InGaZnO4 (amorphous, quench rate = 270 K/ps), O atom (neighbours Zn at 1.98 Å (which has 4 O), Zn at 2.11 Å (3 O), In at 2.13 Å (6 O), In at 2.16 Å (5 O); 2.82 Å from the defect) at an O vacancy (charge 0; the missing O was bonded to 2 In and 1 Zn; nearest metals Zn at 1.7 Å, In at 1.8 Å, In at 2.3 Å, Ga at 3.2 Å and Ga at 3.2 Å), convolved with a 1 eV broadening function, energies calibrated on the observed peak of ZnO
functional: r2SCAN with a full core hole
remark: such values missed their lab check; a learned potential made the glass
oxygen K-edge XAS onset (0.25 Mb cross-section threshold): 531.62 eV
centroid energy of the O K-edge absorption spectrum between 528 and 548 eV: 538.23 eV
O K-edge XANES peak energy (peak 1 of 3): 533.7 eV
energy of the 2nd of 3 peaks in the O K-edge XANES: 535.8 eV
O K-edge XAS peak energy E_peak (3rd of 3): 537.7 eV